According to transition-state theory on ωB97M-V//r²SCAN+rVV10, methoxo(methyl)bis(methylcyclopentadienyl)hafnium adsorbed on amorphous Si3N4 with 4.3 F and 4.3 NH per nm² (1.16 nm² cell, gas at 10 Pa) (remark: not checked against measurements; one patch of a glass that a learned potential made; the slab has a lower form) has a log10 of the equilibrium fractional coverage by the intact molecule at 250 °C, ignoring reactions of -5.0.
At the optB88-vdW//r²SCAN+rVV10 level, the reaction [C3H5O]* + MoCl5 → Cl* + [C3H5O]MoCl4 at a full inhibitor layer of acetone (bound by acetone → C3H5O* + ½ H2; 4.7 per nm²) on bare W(110) surface (cell footprint 1.48 nm²) (remark: not checked against measurements) shows a reaction energy with the products still adsorbed, referenced to the separated reactants of -1.61 eV and a reaction energy from the separated reactants to the separated products of 0.10 eV.
According to transition-state theory on rev-vdW-DF2//r²SCAN+rVV10, HfCl4 adsorbed on a full inhibitor layer of aniline (bound by aniline → C6H6N* + ½ H2; 4.0 per nm²), less one molecule per cell, on Ru(0001)-(2×2)-O (0.25 ML, hcp sites) (1.76 nm² supercell, gas pressure 10 Pa) (remark: not checked against measurements; with estimated vibrations) has a log10 of the equilibrium fractional coverage by the intact molecule at 250 °C, ignoring reactions of 0.0.
At the transition-state theory on optB88-vdW//r²SCAN+rVV10 level, bis(tert-butylimido)bis(dimethylamido)molybdenum adsorbed on Si(100)-(2×1), with one H on each dimer atom (2.36 nm² cell, gas at 10 Pa) (remark: not checked against measurements) shows a log10 of the equilibrium fractional coverage by the intact molecule at 250 °C, ignoring reactions of -7.9.
According to rev-vdW-DF2//r²SCAN+rVV10, the reaction [C4H9S]* + AlHMe2 → Me* + [C4H9S]AlHMe (AlHMe2 = hydridodimethylaluminium) at a full inhibitor layer of butanethiol (bound by BuSH → C4H9S* + ½ H2; 5.6 per nm²) on clean (100)-oriented TiN surface (cell footprint 1.78 nm²) (remark: not checked against measurements; other bonds change too; the reference layer relaxed to a lower form; the top may be a constrained point on the way into the layer) has a transition-state level, with the zero of energy at the separated reactants of 0.97 eV.
According to transition-state theory on r²SCAN+rVV10, the reaction Ru(EtCp)2 → C14H17Ru* + H* (by C-H scission; Ru(EtCp)2 = bis(ethylcyclopentadienyl)ruthenium) at a full inhibitor layer of 1,2-ethanedithiol (bound by ethanedithiol → C2H5S2* + ½ H2; 6.1 per nm²), less one molecule per cell, on bare Cu(111) surface (1.48 nm² supercell, gas pressure 10 Pa) (remark: not checked against measurements; the inhibitors move aside, over an unknown barrier; the reference layer relaxed to a lower form; with estimated vibrations) has an Arrhenius activation energy for reaction from the adsorbed state (250 °C) of 1.58 eV, a log10 of the pre-exponential factor for the reaction from the adsorbed state in s⁻¹ at 250 °C of 13.9, a log10 of the first-order rate constant for reaction of the adsorbed species, in s⁻¹, at 250 °C of -1.3, a log10 k<sub>r</sub> (reverse reaction, k<sub>r</sub> in s⁻¹) at 250 °C of 9.7 and a log10 of the reaction probability per impingement at T = 250 °C of -12.6.
At the transition-state theory on r²SCAN+rVV10 level, the reaction O-H* + Mo(NtBu)2(NMe2)2 → O-Mo(NtBu)2(NMe2)* + HNMe2 (Mo(NtBu)2(NMe2)2 = bis(tert-butylimido)bis(dimethylamido)molybdenum) on wurtzite-structure (B4) CoO(0001) with 5.7 bridging OH per nm², standing in for the native oxide of cobalt (1.40 nm² supercell, gas pressure 10 Pa) (remark: not checked against measurements) shows an Arrhenius activation energy for product desorption into the gas phase at 250 °C of 0.79 eV, a log10 of the product desorption prefactor in s⁻¹ (250 °C) of 18.5 and a common logarithm of k<sub>des</sub> in s⁻¹ for the volatile product at 250 °C of 10.8.
At the transition-state theory on r²SCAN+rVV10 level, the reaction SiMe3(NMe2) → SiC4H12N* + CH3* (SiMe3(NMe2) = (dimethylamino)trimethylsilane) on bare amorphous Al<sub>2</sub>O<sub>3</sub> substrate (1.11 nm² supercell, gas pressure 10 Pa) (remark: this method missed its lab check on sticking probabilities; one patch of a glass that a learned potential made; the product can fall back, so it assumes a further step that takes 1 s) shows a log10 of the site-normalised net rate (s⁻¹) at 150 °C, parallel reactions not considered of 0.4, a log10 of the site-normalised net rate (s⁻¹) at 250 °C, parallel reactions not considered of 2.6, a log10 of the site-normalised net rate (s⁻¹) at 350 °C, parallel reactions not considered of 3.3 and a log10 of the site-normalised net rate (s⁻¹) at 450 °C, parallel reactions not considered of 1.2.